Calculated properties

Task: estimate the r2SCAN result for BiRuO3 in R3c.
Answer: density of states N(E) averaged over approximately EF ± 0.2 eV 0.566 states/eV per atom

Task: estimate the PBEsol result for Ir₄MoTi in F4̄3m, #216.
Answer: mean atomic volume 15 A^3/atom

When CuBr (F-43m) is measured, the density is 5.169 g/cm³ (zincblende, single crystal, 300 K, X-ray density) and a = 5.69 Å (zinc blende, 300 K, X-ray diffraction).
Task: estimate the PBE result for γ-copper(I) bromide.
Answer: theoretical density 5.082 g/cm3, average nearest-neighbor distance 2.478 Å, unit-cell edge length a 5.724 Å and mean bond length between the Br site and its 4 nearest neighbours 2.478 Å

Experimentally, CdS (P63mc) at ambient pressure has an electronic permittivity of 5.32, a refractive index of 2.48 (at 630 nm) and a size of the birefringence of 0.018 (single crystal, at 650 nm).
Q: What does PBE give for rocksalt cadmium sulfide (P = 3 GPa)?
A: The one-third of the trace of the high-frequency dielectric tensor is 8.994, the direction-averaged n(0) is 2.999 and the birefringence Δn (ne − no) is 0.000.

Task: estimate the rev-vdW-DF2 result for ZrPbNAs in P3m1, #156 (P = 4 GPa).
Answer: ΔV/V0 -5.255 %

Q: What does optB86b-vdW give for ZrBr4 in P2/c (+1.5% biaxial strain in the (001) plane) (remark: doubtful)?
A: The directionally averaged hole effective mass (harmonic mean) is 1.216 m_0.

Q: What does PET-OMat-S (machine-learned potential) give for Al₂Hf₈C₃N₃ in P3m1, #156?
A: The VRH shear modulus G is 119.9 GPa, the aggregate Young's modulus Y (VRH) is 293.6 GPa, the elastic constant C11 is 345.3 GPa, the elastic constant C12 is 94.93 GPa, the elastic constant C13 is 101.7 GPa and the elastic constant C33 is 314.4 GPa.

Task: estimate the PET-OMat-S (machine-learned potential) result for HfSSe in R3m.
Answer: VRH shear modulus G 27.04 GPa, aggregate Young's modulus Y (VRH) 67.37 GPa, elastic constant C11 86.04 GPa, elastic constant C12 26.50 GPa, elastic constant C13 21.52 GPa and elastic constant C33 86.88 GPa

Q: What does PBE give for In₂Al₂PBi₃ in Pmm2, #25 (+0.75% [001]/[100] shear strain)?
A: The E_strain is 0.150 meV/atom and the σ_shear is 0.194 GPa.

Task: estimate the Stillinger-Weber (force field) result for ordered Zn₀.₅Cd₀.₂₅Hg₀.₂₅Te in P4̄2m, #111.
Answer: lowest zone-centre optic mode frequency (negative when imaginary) 65.00 cm-1

Task: estimate the vdW-DF-cx result for ordered W₀.₅Mo₀.₅N in P6̄m2, #187 (ordering with P6̄m2 symmetry, 6% of pairs unlike) (remark: doubtful: it includes the strain energy of another functional's geometry).
Answer: heat of formation -0.7 eV atom⁻¹

Q: What does PBEsol give for Al₄Cu₃Ni₅ in P3m1, #156 (P = 5 GPa)?
A: The unit-cell edge length a is 3.981 Å, the unit cell dimension c is 9.831 Å, the theoretical density is 7.286 g/cm3, the average nearest-neighbor distance is 2.412 Å, the shortest Al–neighbor distance in the first coordination shell is 2.382 Å and the longest Al bond length in the first coordination shell is 2.920 Å.

Q: What does PBE give for Cd6Se5Te in R3 (remark: doubtful: it includes the strain energy of another functional's geometry)?
A: The heat of formation is -0.6 eV atom⁻¹.

Task: estimate the LDA result for NiAs-type chromium antimonide.
Answer: magnetization M 1.4 μB per atom

Task: estimate the LDA result for Ge₂BiSbTe₅ in R3m, #160 (+0.8% (0001) biaxial strain).
Answer: E_strain 0.991 meV/atom and mean in-plane normal stress in the tension-positive convention 0.662 GPa

Q: What does MACE-MPA-0 (machine-learned potential) give for InGaO₃ in P6₃/mmc, #194 (at the lattice parameters of ScInO₃)?
A: The lowest zone-centre optic mode frequency (negative when imaginary) is 74.07 cm-1.